Calculated properties

At the at 0 K, r2SCAN level, orthorhombic TiBeN<sub>2</sub> in Pna2<sub>1</sub> shows a maximum r<sub>ij</sub>^S of 4.99 pm/V, a largest clamped electro-optic figure of merit n³r/ε with ε along the field of 4.06 pm/V and a clamped (n³r)_max of 88.4 pm/V.
At the r2SCAN meta-GGA level, α-magnesium silver antimonide shows a net magnetic moment μ of 0.0 μB/atom.
According to r2SCAN+rVV10, from the Fermi surface, rhombohedral SnF<sub>3</sub> in R-3c has an average plasma frequency ω<sub>p</sub> of 3.52 eV.
According to HSEsol, cubic BiAgBa<sub>2</sub> in Fm-3m has a theoretical band gap of 0.3 eV.
According to r2SCANh, monoclinic TaO<sub>5</sub>As in C2 has a theoretical direct band gap of 5.41 eV, a ρ of 6.45 g/cm³ and a signed distance to the hull of all other phases (positive above) of 24 meV per atom.
At the r2SCAN meta-GGA level, orthorhombic Al<sub>2</sub>YN<sub>3</sub> in Cmc2<sub>1</sub> shows a net magnetic moment μ of 0.0 μB/atom.
According to r2SCAN meta-GGA, Sr7Sn3O2 in Cmmm has a volume of 28 Å^3/atom.
At the r2SCAN meta-GGA level, a (100) slab of cubic zirconium vanadate (ZrV<sub>2</sub>O<sub>7</sub>) in Pa-3 shows a specific surface energy of 0.5 J/m2.